First-principles data

- β-Si₃N₄(0001) slab whose surface carries 6.0 F atoms and 6.0 NH species per nm², ligand transfer F* + AlCl3 → Cl* + AlFCl2, which hands Cl to a top Si atom (originally bonded to 3 N and 1 F), 1.50 nm² surface cell: r²SCAN+rVV10 length of the Cl–Si bond formed in the reaction, in the product geometry 2.07 angstrom